1. double perovskite Ca₂NiWO₆, temperature: 300: HSE06 HSE06-BTE ratio of four-phonon to total scattering for heat-conducting modes at T = 300 K 6.3 %, phonon MFP at 50% of cumulative κL at 300 K from the HSE06 Boltzmann transport equation 31.4 nm
2. InSbTe2 [R3m]: HSE06+D3 HSE06-BTE ratio of four-phonon to total scattering for heat-conducting modes at T = 300 K 12.8 %, phonon MFP at 50% of cumulative κL at 300 K from the HSE06 Boltzmann transport equation 4.8 nm